1. AsCaCs [P4/nmm]: r2SCAN theoretical smallest direct band-gap energy Eg,dir 2.19 eV
2. AgAlTe3Zn [Cm], H_i: r²SCAN+rVV10, against HSE06's band edges donor CTL below the CB minimum 1.20 eV, acceptor ionization energy ΔEA from the valence band edge 0.36 eV, deepest defect level measured from the nearest band edge 0.36 eV, ΔE_form(H_i, q = +1) at the VBM 1.27 eV
3. CuI [Pnma], (100) face: r²SCAN+rVV10 surface energy γ 0.27 J/m^2
4. SeSiSr4Te [Cc]: G0W0@r²SCAN (with r²SCAN's spin-orbit coupling added) theoretical smallest direct gap from G0W0 with spin-orbit coupling 1.83 eV, theoretical Eg,dir − Eg (G0W0+SOC) 0.00 eV
5. Cr3Gd2O12 [Pba2]: r2SCAN modulus of elasticity in shear 29 GPa, Young's modulus E 71 GPa
6. AlLaO6SrV [I-4m2]: r²SCAN+U V/N 11.2 A^3/atom
7. AlB6O18Sr6Y [R-3]: r2SCAN theoretical smallest direct band-gap energy Eg,dir 5.78 eV
8. FINi2Y5 [I4/mcm]: r2SCAN (remark: the magnetic order is undecided) net spin moment 0.08 μB/atom
9. HK4O5P [P213]: r2SCAN crystallographic density Dx 2.34 g/cm^3, energy relative to the most stable decomposition products 65 meV per atom, cohesive energy per atom 4.19 eV atom⁻¹
10. AlHfO6Ta [P42nm]: HSE06 formation enthalpy -3.19 eV atom⁻¹
11. F4NaTl [P63mc]: r2SCAN bulk modulus 54 GPa
12. IrRu3Y2 [R-3m]: r2SCAN (remark: the magnetic order is undecided) maximum local magnetic moment 0.27 μ_B, μ_0M_s 0.00 T, modulus of the electron spin polarization P(EF) 0.00 %, energy by which FM order is favored over the best competing order -1 meV per magnetic atom